DFT results

orthorhombic Cu3CaO4 (Cmmm), Sc-for-Ca substitution, sublattice concentration 1/4 | GGA-PBEsol | density of states within about 0.4 eV of the Fermi level 0.360 states/eV per atom | spin polarisation near the Fermi level -1.52 % | largest spin moment on one atom 0.139 μB
monoclinic FeSc3Si3 (C2/m) | OFR2 | density of states within about 0.4 eV of the Fermi level 0.635 states/eV per atom
Nb3Hf2VGeSi2 (Amm2) | r2SCAN meta-GGA | density of states within about 0.4 eV of the Fermi level 0.608 states/eV per atom | energy of mixing from Nb3Hf3GeSi2 and Nb3V3GeSi2 in the P-62m structure 29.24 meV/atom
Zr2TaNb2Fe (C2/m) | DFT-LDA | density of states within about 0.4 eV of the Fermi level 0.927 states/eV per atom
Cu2SiSe3 (Imm2) | r2SCAN+SOC | density of states within about 0.4 eV of the Fermi level 0.113 states/eV per atom
orthorhombic Ta3GeN (Cmcm) | r2SCAN meta-GGA | density of states within about 0.4 eV of the Fermi level 0.400 states/eV per atom
rhombohedral AlMo4W2Ti (R-3m) | HISS | density of states within about 0.4 eV of the Fermi level 0.623 states/eV per atom
rhombohedral ZnIr2Sr (R-3m), neutral Sr interstitial, supercell size: 32 atoms | GGA-PBEsol | density of states within about 0.4 eV of the Fermi level 0.695 states/eV per atom
A15 Nb3Ge (Pm-3n), Fe substituting for Ge, 1 in 8 | GGA-PBEsol | density of states within about 0.4 eV of the Fermi level 1.007 states/eV per atom
Ta6InSn (Pm-3) | vdW-DF3-opt2 | density of states within about 0.4 eV of the Fermi level 1.141 states/eV per atom
BaZnSn2 (C2/c) | r2SCAN meta-GGA (remark: doubtful) | density of states within about 0.4 eV of the Fermi level 0.270 states/eV per atom
tetragonal AlRu2Ta3 (P4/mmm), neutral Al vacancy, supercell size: 24 atoms | GGA-PBEsol | density of states within about 0.4 eV of the Fermi level 0.752 states/eV per atom